Q: What does PBEsol, harmonic give for ThSbN in No. 129?
A: The PBEsol frequency of the lowest zone-center optical mode (imaginary given as negative) is 50 cm-1, the PBEsol wavenumber of the highest mode at q = 0 with no LO-TO correction is 476 cm-1, the PBEsol frequency of the softest cell-doubling mode (negative values denote imaginary modes) is 28 cm-1, the most negative phonon frequency (PBEsol, 0 if no imaginary modes) is 0 cm-1, the maximum lattice vibrational frequency at the PBEsol level is 600 cm-1 and the average phonon wavenumber in GGA-PBEsol is 216 cm-1.

Task: estimate the PBEsol, harmonic result for CaCu₂P₂ in No. 139 (element: Cu).
Answer: PBEsol frequency of the lowest zone-center optical mode (imaginary given as negative) -53 cm-1, PBEsol wavenumber of the highest mode at q = 0 with no LO-TO correction 373 cm-1, PBEsol frequency of the softest cell-doubling mode (negative values denote imaginary modes) 33 cm-1, most negative phonon frequency (PBEsol, 0 if no imaginary modes) -53 cm-1 and maximum lattice vibrational frequency at the PBEsol level 373 cm-1